Calculated properties

Ga2AlSb3 [Pm] by r2SCAN meta-GGA → minimum first-shell distance around Sb 2.655 Å, longest Sb–neighbour distance in the first coordination sphere 2.672 Å